Simulation summary

Calculations on cyclic C(C(CH3)2)CH(O)CHC(CH2)CHCH adsorbed on Ru(0001) with rev-vdW-DF2 yield a closest C(ads)–Ru(surf) contact of 2.15 Å, a closest H(ads)–Ru(surf) contact of 1.97 Å, a closest O(ads)–Ru(surf) contact of 1.97 Å, a longest C-C bond length in the adsorbate of 1.53 Å and a C–O bond length in the adsorbate of 1.42 Å.